Computed values

Crystal  Case  Functional  Remark  μp (⊥ stress, avg., 300 K) [cm²/Vs]
3R-MoSe2  [11-20] axis strained uniaxially by +1.5%  PBEsol on HSE06 bands + SOC  doubtful  168.6